Relaxed structures from a DFT study of these cases:
- an O vacancy with 2 N in place of 2 O beside it near the interface of amorphous Al2O3 on β-Ga2O3(-201)
- an O vacancy near the interface of amorphous Al2O3 on β-Ga2O3(-201)

They can include metastable forms and reference structures, such as a clean host or a free molecule. Learned potentials proposed many of the starting structures, and made any amorphous part.

A periodic cell (Al48Ga60N2O159, charge +1, net moment 1 μB), relaxed in r2SCAN:
269
Lattice="10.5862 0 0 0.3246 10.5813 0 0 0 25.3893" pbc="T T T"
Al 0.465 9.933 0.046
Ga 5.971 8.688 0.138
Ga 3.683 6.664 0.227
Ga 7.836 0.149 0.442
Ga 9.882 2.262 0.362
Ga 1.693 4.244 0.441
O 3.382 4.862 0.822
O 5.451 6.95 0.799
O 0.99 2.681 1.091
O 0.401 5.522 1.08
O 7.604 9.082 1.05
O 4.761 9.958 1.111
O 9.596 0.478 1.196
O 3.884 1.918 1.238
O 6.208 4.02 1.153
O 8.389 6.143 1.171
O 6.65 1.438 1.267
O 2.613 7.698 1.292
O 10.492 8.498 1.322
O 1.853 10.435 1.323
O 8.826 3.395 1.425
Ga 6.466 5.891 2.026
Ga 4.345 3.77 2.088
Ga 2.083 1.611 2.235
Ga 8.696 8.031 2.195
Ga 3.216 9.282 2.173
Ga 1.044 7.192 2.25
Ga 5.073 0.801 2.419
Ga 7.275 2.907 2.477
Ga 9.391 4.954 2.485
Ga 10.85 10.121 2.644
O 4.946 5.316 3.132
O 2.771 3.218 3.168
O 7.129 7.367 3.169
O 3.324 0.395 3.303
O 5.511 2.535 3.334
O 9.902 6.725 3.265
O 7.669 4.649 3.356
O 2.078 6.041 3.437
O 4.291 8.2 3.426
O 1.497 8.841 3.417
O 0.637 1.088 3.497
O 9.264 9.456 3.466
O 6.459 10.269 3.517
O 8.328 1.779 3.605
O 10.528 3.943 3.584
Ga 3.791 6.505 3.955
Ga 5.993 8.546 4.014
Ga 10.014 2.275 4.148
Ga 1.669 4.366 4.073
Ga 7.799 0.114 4.157
Ga 9.76 6.903 5.131
Ga 3.208 0.537 5.154
Ga 5.388 2.668 5.189
Ga 7.564 4.79 5.2
Ga 1.391 8.97 5.254
O 4.904 0.983 5.731
O 9.266 5.231 5.737
O 7.08 3.107 5.761
O 0.852 7.298 5.758
O 3.072 9.456 5.769
O 4.224 3.862 5.925
O 1.498 4.505 5.941
O 6.413 5.984 5.939
O 3.669 6.627 5.867
O 8.616 8.082 5.944
O 5.868 8.734 5.9
O 7.698 0.288 6
O 2.077 1.73 5.967
O 9.879 2.408 6
O 10.802 10.191 5.977
Ga 4.853 5.403 6.923
Ga 7.055 7.52 6.94
Ga 4.108 8.371 6.944
Ga 0.517 1.151 6.975
Ga 8.12 2.049 7.011
Ga 2.695 3.269 6.964
Ga 10.302 4.162 6.978
Ga 1.908 6.252 6.96
Ga 9.242 9.616 6.975
Ga 6.267 10.509 6.976
O 9.334 0.803 8.016
O 6.572 1.465 8.027
O 0.936 2.912 7.983
O 8.745 3.591 8.023
O 3.115 5.041 7.981
O 0.357 5.672 8.022
O 5.288 7.144 7.97
O 2.54 7.796 7.975
O 7.475 9.262 7.984
O 4.733 9.907 7.993
O 1.541 0.09 8.233
O 3.735 2.213 8.216
O 5.878 4.336 8.193
O 8.084 6.461 8.195
O 10.284 8.562 8.208
Ga 7.564 4.795 8.736
Ga 3.249 0.524 8.75
Ga 5.418 2.661 8.796
Ga 9.779 6.89 8.753
Ga 1.393 8.981 8.78
Ga 0.842 3.03 9.826
Ga 3.027 5.168 9.844
Ga 5.196 7.274 9.829
Ga 7.368 9.422 9.838
Ga 9.244 0.908 9.867
O 0.331 1.385 10.45
O 2.521 3.492 10.399
O 4.701 5.613 10.437
O 6.885 7.738 10.396
O 9.064 9.818 10.427
O 5.906 0.057 10.609
O 3.127 0.653 10.616
O 7.462 4.916 10.607
O 9.698 7.028 10.619
O 4.048 8.458 10.639
O 8.145 2.106 10.745
O 5.339 2.797 10.667
O 10.267 4.173 10.67
O 1.881 6.367 10.663
O 1.266 9.108 10.651
Ga 1.385 0.291 11.633
Ga 3.557 2.434 11.643
Ga 8.614 3.739 11.57
Ga 0.315 5.785 11.595
Ga 7.911 6.699 11.639
Ga 4.69 10.021 11.598
Ga 6.507 1.568 11.718
Ga 5.716 4.538 11.73
Ga 2.489 7.899 11.671
Ga 10.109 8.785 11.698
O 2.002 1.838 12.64
O 4.123 3.991 12.645
O 9.178 5.447 12.56
O 6.361 6.107 12.629
O 10.7 10.416 12.627
O 4.692 1.158 12.679
O 8.565 8.171 12.71
O 2.878 9.61 12.664
O 7.598 0.477 12.842
O 6.953 3.296 12.784
O 0.676 7.563 12.807
O 5.772 8.978 12.815
O 1.337 4.745 12.868
O 3.512 6.908 13.006
Ga 9.244 1.071 13.382
Ga 0.942 3.047 13.447
Ga 5.248 7.332 13.396
N 9.606 3.023 13.484
Ga 3.018 5.199 13.487
Ga 7.448 9.404 13.463
Al 9.398 4.956 14.223
Al 2.816 9.599 14.427
Al 4.609 1.112 14.48
Al 0.468 7.547 14.627
O 6.228 1.606 14.84
Al 6.907 3.292 14.756
O 7.816 4.979 14.881
O 4.468 10.017 14.901
O 10.673 5.846 15.077
O 1.384 0.18 15.151
O 9.249 0.871 15.204
O 5.439 4.315 15.198
O 5.646 7.29 15.229
O 2.102 8.149 15.168
O 0.816 2.876 15.309
O 2.812 4.997 15.283
O 7.339 9.478 15.314
O 3.502 2.206 15.374
O 9.963 8.719 15.488
Al 6.402 5.729 15.686
Al 10.724 10.296 16.033
Al 7.218 0.792 16.134
Al 1.922 1.636 16.064
Al 3.974 3.808 16.129
Al 5.627 9.009 16.167
Al 9.759 2.557 16.357
N 7.861 2.648 16.473
Al 1.327 5.067 16.467
Al 8.479 8.665 16.729
O 5.576 0.153 16.995
Al 2.354 8.204 16.971
O 0.158 1.268 17.17
O 10.471 4.099 17.21
O 3.974 8.942 17.223
O 6.816 5.409 17.336
O 1.451 6.708 17.334
O 6.797 8.237 17.438
O 1.066 9.38 17.448
O 8.597 10.394 17.359
O 2.609 4.088 17.45
O 2.613 0.933 17.588
O 5.066 3.531 17.69
O 9.258 7.27 17.689
Al 4.102 0.056 17.924
Al 6.958 3.488 17.92
Al 1.097 0.319 18.332
Al 8.111 6.03 18.314
Al 3.788 4.119 18.745
Al 0.32 7.416 18.704
Al 10.149 4.131 18.944
O 8.396 4.329 18.891
Al 7.744 0.515 18.97
O 6.675 1.951 19.046
Al 6.578 8.289 19.2
O 10.664 5.76 19.562
O 2.071 7.882 19.611
O 4.412 0.432 19.655
O 4.139 5.569 19.672
O 7.45 6.822 19.744
O 4.87 8.36 19.736
O 7.507 9.63 19.824
O 0.409 2.893 19.883
O 10.277 8.586 19.927
O 1.156 0.142 20
O 9.13 0.68 19.962
O 3.469 2.926 20.007
Al 3.575 7.177 20.149
Al 5.246 2.087 20.226
Al 1.914 3.071 20.819
Al 4.4 9.741 20.829
Al 10.523 1.27 20.947
O 5.816 3.718 20.944
Al 1.207 9.074 20.895
Al 9.059 9.581 20.942
Al 5.021 5.291 21.339
Al 0.313 5.819 21.314
Al 7.977 6.48 21.411
O 1.656 4.665 21.669
O 9.232 5.219 21.835
O 4.074 6.849 21.822
O 2.903 9.409 21.783
O 5.436 1.464 21.928
O 1.556 1.823 21.959
O 0.898 7.331 22.003
O 8.649 8.008 21.954
O 10.599 10.214 21.961
O 6.395 6.231 22.086
O 5.532 9.311 22.104
O 9.49 2.195 22.265
O 8.147 10.526 22.366
Al 5.607 3.118 22.744
O 4.283 4.383 22.749
Al 6.156 0.063 22.76
Al 5.474 7.633 22.848
Al 8.887 3.725 22.914
Al 2.649 4.754 23.17
Al 9.257 0.641 23.257
O 7.185 3.691 23.484
Al 3.097 9.4 23.578
Al 1.732 1.717 23.686
Al 0.975 7.364 23.746
Al 8.62 8.284 23.705
O 6.91 7.954 24.009
O 3.05 0.526 24.102
O 2.059 3.403 24.153
O 2.186 6.123 24.216
O 9.864 7.032 24.249
O 4.258 8.146 24.204
O 1.521 8.944 24.276
O 0.237 1.022 24.376
O 5.266 2.398 24.389
O 9.75 4.143 24.42
O 9.413 9.719 24.435
O 6.188 10.49 24.511
O 8.259 1.67 24.693
Al 6.806 2.873 25.142
Al 4.481 0.965 25.151
Al 9.581 5.652 25.31

A periodic cell (Al48Ga60N2O159, charge +1, net moment 1 μB), relaxed in r2SCAN:
269
Lattice="10.5862 0 0 0.3246 10.5813 0 0 0 25.3893" pbc="T T T"
Al 0.493 9.921 0.04
Ga 5.988 8.669 0.129
Ga 3.699 6.64 0.23
Ga 7.854 0.132 0.431
Ga 9.901 2.243 0.364
Ga 1.716 4.22 0.445
O 3.403 4.837 0.825
O 5.468 6.926 0.785
O 7.629 9.06 1.035
O 1.011 2.656 1.086
O 0.429 5.501 1.081
O 4.783 9.935 1.103
O 9.615 0.456 1.186
O 3.905 1.896 1.232
O 6.224 3.998 1.152
O 8.41 6.119 1.172
O 6.666 1.418 1.256
O 2.625 7.674 1.289
O 10.507 8.475 1.321
O 1.869 10.41 1.319
O 8.836 3.371 1.422
Ga 6.471 5.865 2.027
Ga 4.357 3.739 2.094
Ga 2.093 1.58 2.236
Ga 8.705 8.004 2.195
Ga 3.232 9.255 2.171
Ga 1.057 7.164 2.256
Ga 5.083 0.77 2.419
Ga 7.284 2.877 2.48
Ga 9.393 4.925 2.495
Ga 10.855 10.087 2.64
O 4.955 5.288 3.133
O 2.78 3.186 3.169
O 7.134 7.341 3.163
O 3.33 0.362 3.298
O 5.518 2.502 3.335
O 9.907 6.692 3.271
O 7.673 4.615 3.365
O 2.087 6.006 3.439
O 4.299 8.164 3.426
O 1.502 8.808 3.417
O 0.642 1.054 3.494
O 9.27 9.424 3.468
O 6.466 10.232 3.514
O 8.335 1.741 3.602
O 10.533 3.904 3.585
Ga 3.798 6.471 3.968
Ga 5.998 8.512 4.025
Ga 1.674 4.331 4.079
Ga 7.803 0.079 4.164
Ga 10.019 2.237 4.158
Ga 9.755 6.853 5.141
Ga 3.193 0.493 5.156
Ga 5.379 2.619 5.196
Ga 7.558 4.736 5.216
Ga 1.382 8.927 5.257
O 4.893 0.93 5.721
O 9.261 5.179 5.742
O 7.074 3.049 5.762
O 0.848 7.252 5.755
O 3.067 9.407 5.762
O 4.222 3.812 5.944
O 1.494 4.458 5.945
O 3.671 6.579 5.878
O 5.863 8.679 5.912
O 7.684 0.227 6.008
O 2.062 1.685 5.969
O 9.866 2.35 6.008
O 6.409 5.928 5.964
O 8.608 8.016 5.976
O 10.79 10.136 5.995
Ga 4.096 8.322 6.949
Ga 0.502 1.103 6.991
Ga 8.099 1.988 7.027
Ga 2.682 3.217 6.977
Ga 10.287 4.108 6.988
Ga 4.851 5.345 6.954
Ga 1.9 6.202 6.962
Ga 7.047 7.452 6.974
Ga 9.229 9.562 6.994
Ga 6.244 10.454 6.978
O 9.298 0.731 8.037
O 6.537 1.408 8.022
O 0.912 2.861 7.992
O 8.731 3.528 8.021
O 3.104 4.993 7.993
O 0.344 5.629 8.015
O 5.274 7.094 7.996
O 2.523 7.751 7.97
O 7.449 9.195 8.002
O 4.708 9.861 7.994
O 1.529 0.045 8.237
O 3.715 2.163 8.223
O 5.881 4.282 8.23
O 10.259 8.507 8.241
O 8.062 6.385 8.262
Ga 3.231 0.479 8.775
Ga 5.396 2.608 8.816
Ga 7.572 4.698 8.818
Ga 9.769 6.826 8.775
Ga 1.378 8.937 8.777
Ga 0.758 2.995 9.839
Ga 7.308 9.346 9.845
Ga 9.154 0.847 9.895
Ga 2.971 5.115 9.856
Ga 5.141 7.213 9.855
O 2.448 3.445 10.408
O 0.251 1.334 10.452
O 4.651 5.553 10.468
O 6.835 7.671 10.46
O 8.988 9.738 10.491
O 3.081 0.62 10.638
O 10.163 4.183 10.59
O 1.805 6.319 10.647
O 3.983 8.413 10.624
O 1.236 9.075 10.641
O 6.141 10.54 10.604
O 7.986 2.043 10.662
O 5.261 2.734 10.682
O 7.438 4.795 10.693
O 9.647 6.984 10.661
Ga 0.241 5.676 11.584
Ga 7.84 6.521 11.587
Ga 4.609 9.958 11.623
Ga 1.307 0.276 11.667
Ga 6.441 1.474 11.679
Ga 3.477 2.384 11.665
Ga 8.659 3.549 11.731
Ga 2.429 7.857 11.655
Ga 10.109 8.703 11.681
Ga 5.662 4.463 11.764
O 4.692 1.124 12.711
O 1.935 1.81 12.671
O 4.062 3.926 12.676
O 9.075 5.423 12.675
O 6.305 6.038 12.714
O 2.854 9.605 12.676
O 10.65 10.265 12.665
O 7.475 0.324 12.837
O 6.812 3.239 12.836
O 1.239 4.679 12.833
O 0.693 7.588 12.815
O 5.67 8.866 12.838
O 8.59 7.922 12.926
O 3.416 6.838 12.951
N 9.484 2.714 13.19
Ga 9.154 0.929 13.375
Ga 0.689 3.002 13.368
Ga 2.899 5.135 13.415
Ga 7.366 9.239 13.404
Ga 5.117 7.232 13.459
Al 9.14 6.366 14.137
Al 2.779 9.764 14.432
Al 4.651 1.164 14.492
Al 6.862 3.242 14.645
Al 0.668 7.753 14.634
O 6.27 1.608 15.032
O 10.688 6.133 15.014
O 4.423 10.132 14.956
O 1.273 0.277 15.152
O 8.918 0.804 15.233
O 5.655 4.5 15.201
O 2.859 5.087 15.232
O 2.224 8.289 15.219
O 3.581 2.32 15.335
O 0.871 2.962 15.258
O 5.268 7.332 15.329
O 7.231 9.33 15.261
O 7.944 6.681 15.351
O 9.968 8.741 15.457
Al 1.972 1.715 15.934
Al 6.374 6.037 15.893
Al 7.207 0.389 16.006
Al 4.049 3.934 16.075
N 8.048 3.183 16.206
Al 5.491 8.978 16.206
Al 10.439 10.379 16.204
Al 9.94 2.864 16.254
Al 1.409 5.235 16.426
Al 8.423 8.223 16.466
O 5.611 0.058 17.027
Al 2.315 8.368 17.036
O 10.573 1.418 17.172
O 10.6 4.279 17.199
O 1.466 6.835 17.328
O 3.927 9.056 17.308
O 8.636 10.281 17.306
O 2.707 4.259 17.413
O 6.857 5.351 17.428
O 6.735 8.085 17.389
O 2.588 1.07 17.526
O 1.008 9.532 17.459
O 5.108 3.526 17.629
O 9.298 7.201 17.733
Al 4.082 0.153 17.904
Al 6.98 3.521 17.901
Al 1.048 0.501 18.29
Al 8.197 5.962 18.378
Al 3.852 4.152 18.713
Al 0.321 7.419 18.721
Al 7.8 0.45 18.897
O 6.752 1.939 18.913
Al 10.264 4.146 18.926
O 8.503 4.246 18.858
Al 6.62 8.25 19.162
O 4.443 0.47 19.63
O 10.714 5.765 19.583
O 2.114 7.919 19.594
O 4.209 5.591 19.652
O 4.923 8.359 19.731
O 0.498 2.882 19.836
O 7.495 6.789 19.76
O 7.54 9.601 19.787
O 1.19 0.192 19.948
O 9.157 0.674 19.928
O 10.314 8.593 19.938
O 3.529 2.947 19.963
Al 3.614 7.193 20.14
Al 5.314 2.093 20.184
Al 1.985 3.063 20.805
Al 1.259 9.12 20.849
Al 4.455 9.753 20.799
Al 10.554 1.275 20.929
O 5.882 3.719 20.895
Al 9.09 9.579 20.933
Al 5.066 5.293 21.317
Al 0.356 5.811 21.334
Al 8.013 6.481 21.435
O 1.699 4.65 21.662
O 9.267 5.215 21.84
O 4.108 6.846 21.811
O 2.947 9.432 21.751
O 5.503 1.467 21.887
O 1.602 1.826 21.948
O 10.645 10.231 21.936
O 0.943 7.318 22.006
O 8.685 8.011 21.96
O 6.426 6.224 22.093
O 5.571 9.318 22.089
O 9.53 2.198 22.245
O 8.188 10.533 22.342
Al 6.199 0.064 22.749
Al 5.653 3.108 22.722
O 4.319 4.357 22.702
Al 5.502 7.637 22.839
Al 8.924 3.719 22.913
Al 9.297 0.638 23.244
Al 2.693 4.742 23.164
O 7.218 3.684 23.473
Al 3.13 9.401 23.555
Al 1.764 1.713 23.679
Al 1.016 7.356 23.745
Al 8.655 8.268 23.715
O 6.941 7.947 24
O 3.083 0.523 24.089
O 2.094 3.398 24.15
O 2.238 6.117 24.21
O 4.292 8.154 24.189
O 9.903 7.018 24.253
O 1.556 8.941 24.264
O 0.267 1.017 24.364
O 5.298 2.387 24.366
O 9.779 4.131 24.421
O 9.448 9.711 24.418
O 6.223 10.484 24.5
O 8.286 1.659 24.681
Al 4.514 0.956 25.144
Al 6.832 2.863 25.138
Al 9.612 5.639 25.316

A periodic cell (Al48Ga60N2O159, charge +2), relaxed in r2SCAN:
269
Lattice="10.5862 0 0 0.3246 10.5813 0 0 0 25.3893" pbc="T T T"
Al 0.479 9.917 0.038
Ga 5.973 8.672 0.112
Ga 3.689 6.652 0.234
Ga 7.849 0.136 0.446
Ga 9.891 2.247 0.367
Ga 1.72 4.234 0.413
O 3.405 4.846 0.811
O 5.458 6.937 0.777
O 1.013 2.667 1.048
O 7.613 9.059 1.014
O 0.432 5.512 1.054
O 4.77 9.952 1.094
O 9.604 0.466 1.186
O 6.203 4.014 1.186
O 8.403 6.125 1.166
O 6.666 1.429 1.278
O 3.877 1.895 1.264
O 2.611 7.691 1.277
O 10.495 8.487 1.312
O 1.858 10.423 1.314
O 8.79 3.376 1.396
Ga 6.451 5.882 2.036
Ga 4.338 3.761 2.111
Ga 2.081 1.602 2.238
Ga 1.044 7.177 2.246
Ga 8.695 8.016 2.191
Ga 3.211 9.269 2.18
Ga 5.065 0.792 2.453
Ga 7.271 2.895 2.527
Ga 9.372 4.942 2.487
Ga 10.849 10.106 2.639
O 4.936 5.312 3.139
O 2.76 3.211 3.171
O 7.122 7.358 3.155
O 3.318 0.373 3.311
O 9.898 6.708 3.26
O 5.505 2.521 3.353
O 7.667 4.635 3.373
O 2.075 6.029 3.43
O 4.291 8.183 3.417
O 1.494 8.828 3.413
O 0.633 1.079 3.485
O 9.26 9.442 3.455
O 6.464 10.246 3.511
O 8.335 1.757 3.614
O 10.521 3.918 3.558
Ga 3.781 6.497 3.972
Ga 5.988 8.529 4.024
Ga 1.653 4.36 4.075
Ga 7.799 0.093 4.17
Ga 10.017 2.259 4.167
Ga 9.749 6.886 5.133
Ga 3.187 0.524 5.168
Ga 5.373 2.653 5.214
Ga 7.555 4.775 5.224
Ga 1.376 8.957 5.256
O 4.89 0.962 5.73
O 9.261 5.212 5.737
O 7.071 3.087 5.768
O 0.84 7.283 5.753
O 3.057 9.439 5.768
O 4.216 3.85 5.948
O 1.482 4.493 5.941
O 6.398 5.97 5.947
O 3.656 6.614 5.876
O 8.601 8.06 5.95
O 5.854 8.716 5.906
O 7.682 0.266 6.009
O 2.053 1.721 5.971
O 9.866 2.397 6.012
O 10.788 10.176 5.985
Ga 4.843 5.392 6.947
Ga 0.499 1.139 6.993
Ga 8.102 2.033 7.026
Ga 2.67 3.26 6.974
Ga 10.283 4.149 6.994
Ga 1.891 6.239 6.964
Ga 7.044 7.495 6.958
Ga 4.09 8.358 6.95
Ga 9.227 9.595 6.985
Ga 6.248 10.488 6.982
O 9.312 0.785 8.02
O 6.547 1.448 8.033
O 0.911 2.907 8.004
O 8.731 3.573 8.042
O 3.098 5.032 7.99
O 0.344 5.657 8.028
O 5.268 7.133 7.98
O 2.518 7.786 7.975
O 7.452 9.233 7.99
O 4.71 9.897 7.998
O 3.707 2.201 8.214
O 5.881 4.334 8.223
O 8.067 6.433 8.226
O 10.26 8.541 8.226
O 1.524 0.085 8.25
Ga 3.232 0.516 8.769
Ga 5.387 2.657 8.781
Ga 7.568 4.767 8.809
Ga 9.767 6.864 8.776
Ga 1.373 8.971 8.778
Ga 5.152 7.269 9.838
Ga 7.332 9.371 9.839
Ga 9.191 0.912 9.868
Ga 0.789 3.05 9.85
Ga 2.969 5.169 9.851
O 2.479 3.493 10.417
O 4.654 5.607 10.448
O 6.839 7.702 10.435
O 9.011 9.82 10.433
O 0.272 1.397 10.471
O 3.106 0.663 10.641
O 9.661 7.001 10.645
O 3.983 8.456 10.614
O 1.228 9.12 10.648
O 6.176 10.572 10.623
O 8.088 2.098 10.744
O 5.277 2.773 10.65
O 10.23 4.184 10.738
O 7.467 4.884 10.686
O 1.817 6.359 10.664
Ga 1.33 0.297 11.638
Ga 6.46 1.531 11.634
Ga 4.62 9.991 11.614
Ga 3.513 2.426 11.662
Ga 8.643 3.678 11.722
Ga 5.671 4.535 11.699
Ga 0.256 5.789 11.661
Ga 7.879 6.642 11.677
Ga 2.439 7.892 11.657
Ga 10.071 8.768 11.663
O 1.931 1.851 12.637
O 10.647 10.368 12.643
O 4.717 1.171 12.731
O 6.83 3.273 12.726
O 4.106 3.968 12.676
O 9.116 5.494 12.738
O 6.323 6.06 12.711
O 8.531 8.166 12.673
O 2.849 9.634 12.664
O 0.668 7.588 12.788
O 5.645 8.91 12.844
O 7.456 0.46 12.89
O 1.287 4.745 12.894
O 3.439 6.88 12.967
Ga 7.344 9.333 13.349
Ga 9.155 0.951 13.416
N 9.455 2.864 13.398
Ga 0.795 3.057 13.378
Ga 2.971 5.176 13.468
Ga 5.153 7.253 13.454
Al 2.778 9.726 14.425
Al 4.726 1.142 14.516
Al 6.914 3.26 14.489
Al 9.224 5.43 14.513
Al 0.55 7.659 14.59
N 8.863 3.531 14.719
O 4.448 10.101 14.944
O 1.33 0.281 15.146
O 6.359 1.67 15.101
O 0.225 5.978 15.105
O 8.966 0.82 15.249
O 1.031 2.975 15.241
O 2.131 8.253 15.172
O 7.268 9.301 15.235
O 5.772 4.415 15.259
O 2.983 5.092 15.294
O 5.337 7.278 15.322
O 3.665 2.283 15.367
O 8.03 6.454 15.367
O 9.941 8.698 15.47
Al 2.059 1.678 15.944
Al 7.218 0.353 16.029
Al 6.4 5.966 15.957
Al 10.069 2.819 16.109
Al 4.101 3.884 16.114
Al 5.505 8.931 16.175
Al 8.439 8.033 16.33
Al 10.395 10.343 16.256
Al 1.419 5.198 16.43
O 5.61 0 17.02
Al 2.283 8.332 16.974
O 10.612 1.426 17.14
O 10.472 4.226 17.165
O 6.777 8.027 17.339
O 3.914 8.995 17.265
O 8.652 10.428 17.341
O 2.565 4.122 17.412
O 1.488 6.794 17.358
O 2.614 1.022 17.542
O 6.819 5.307 17.546
O 0.996 9.514 17.452
O 4.999 3.573 17.709
O 9.319 7.149 17.695
Al 4.08 0.073 17.898
Al 1.056 0.487 18.28
Al 8.231 5.943 18.39
Al 6.643 3.75 18.638
Al 3.68 4.127 18.736
Al 0.321 7.409 18.723
Al 7.747 0.48 18.923
Al 10.219 4.092 18.913
O 8.458 4.219 18.949
O 6.646 1.91 18.976
Al 6.621 8.232 19.12
O 4.393 0.43 19.64
O 4.002 5.605 19.614
O 10.675 5.73 19.563
O 2.049 7.947 19.599
O 7.509 6.793 19.749
O 4.903 8.321 19.703
O 0.452 2.856 19.846
O 7.496 9.596 19.768
O 1.136 0.188 19.944
O 10.259 8.581 19.926
O 9.098 0.683 19.957
O 3.451 2.906 20.003
Al 3.531 7.209 20.127
Al 5.175 2.064 20.16
O 5.86 3.904 20.3
Al 1.913 3.035 20.837
Al 1.2 9.12 20.847
Al 4.412 9.698 20.781
Al 10.505 1.26 20.932
Al 9.044 9.579 20.924
Al 5.048 5.319 21.177
Al 0.32 5.79 21.321
Al 8.001 6.49 21.432
O 1.672 4.637 21.654
O 2.913 9.407 21.74
O 9.232 5.21 21.843
O 4.09 6.832 21.783
O 5.515 1.62 21.89
O 10.603 10.217 21.935
O 1.548 1.795 21.968
O 6.394 6.201 22.04
O 0.912 7.296 21.989
O 8.652 8.02 21.962
O 5.541 9.352 22.073
O 9.49 2.198 22.25
O 8.147 10.55 22.332
O 4.344 4.284 22.518
Al 6.165 0.104 22.732
Al 5.486 7.637 22.817
Al 5.579 3.081 22.94
Al 8.89 3.714 22.922
Al 2.724 4.75 23.107
Al 9.264 0.636 23.247
O 7.169 3.68 23.48
Al 3.106 9.401 23.547
Al 1.745 1.714 23.695
Al 1.007 7.344 23.728
Al 8.637 8.269 23.718
O 6.916 7.936 23.978
O 3.068 0.522 24.088
O 2.15 3.404 24.116
O 2.262 6.112 24.169
O 9.891 7.019 24.242
O 4.28 8.158 24.166
O 1.535 8.934 24.252
O 0.243 1.018 24.365
O 9.757 4.132 24.415
O 9.422 9.716 24.415
O 5.263 2.393 24.5
O 6.189 10.502 24.477
O 8.262 1.66 24.684
Al 4.473 0.908 25.201
Al 6.85 2.843 25.241
Al 9.604 5.644 25.31
